* Ba2SrSi6 (P-1, triclinic), V_{Sr}×, 36-atom supercell: GGA-PBEsol N(E) within ~0.4 eV of EF 0.363 states/eV per atom